Computed values

With DFT (PBEsol), we obtain for a (001) slab of CsAlTe2 (C2/c) (11.9 Å film) an ionization energy of 4.93 eV.
Calculations on a (100) slab of ScAlGe (P4/nmm) (7.7 Å film) with hybrid DFT (HSE06) yield a work function of 3.82 eV.
With DFT (LDA), we obtain for a (100) slab of Sr2MgBi2 (Cmc21) (9.7 Å film) an ionization energy of 3.93 eV.
Calculations on a (010) slab of MnP-type VS (7.9 Å film) with DFT (PBEsol) yield a work function of 4.36 eV.
Calculations on Ti2NbMo3 (Amm2) with hybrid DFT (HSE06) yield a DOS within ~0.2 eV of EF of 0.632 states/eV per atom.
Calculations on a (10-10) slab of Ba2SrS3 (P-3m1) (15.2 Å film) with hybrid DFT (HSE06) yield a calculated direct band gap of 2.282 eV.
Calculations on a (0001) slab of Ni3AuSb8 (R-3) (10.9 Å film) with hybrid DFT (HSE06) yield a work function of 4.48 eV.
With hybrid DFT (HSE06), we obtain for the (110) surface of RbK2P (Fm-3m) (11.2 Å film) a calculated direct band gap of 0.752 eV.